{"compound": "wet-etch reaction in which aqueous F⁻ breaks the Si-H bond of a Si(GeH3)2(OH)-H cluster modeling SiGe", "system": "3 further explicit waters, etchant at 1 mol/L, associative path", "method": "LC-ωPBE-D3(BJ)/SMD//B3LYP-D4", "remark": "this method missed its lab check; in ωB97M-V/SMD it lies below a neighboring minimum, so is no barrier from that side", "ΔG(TS3, 2 H transfers) vs. separated reactants at 25 °C [kJ mol⁻¹]": 92.0}
{"compound": "gas-phase dissociative electron attachment e⁻ + Te(SiMe3)Cl → Te(SiMe3) + Cl⁻", "method": "B2GP-PLYP-D3(BJ)//ωB97X-D3(BJ)", "remark": "not checked against measurements", "thermochemical threshold at 0 K [eV]": -0.96}
{"compound": "free-standing β-Ga2O3 (-201) slab (C2/m phase) with 6 cation layers", "system": "indexed on a 12.2 × 3.0 × 5.8 Å cell, 2×1 cell, with 1 NH3 taken up on each face per 45 Å² cell", "method": "r2SCAN+rVV10", "remark": "not checked against measurements", "γ_surf (mean of both faces, relative to the crystal and free NH3 at 0 K) [J/m²]": 0.8, "energy relative to the bulk β (C2/m) phase and free NH3 at 0 K [meV per cation]": 188.2, "E_ads per NH3 on the clean slab (negative if exothermic) [eV]": -1.355}
{"compound": "ion-pair production in the gas phase (e + Rh(OAc)3 → Rh(OAc)2⁺ + OAc⁻ + e)", "method": "PBE0-D3(BJ)//ωB97X-D3(BJ)", "remark": "not checked against measurements; a ground state's spin is unsure", "thermochemical threshold at 0 K [eV]": 8.36}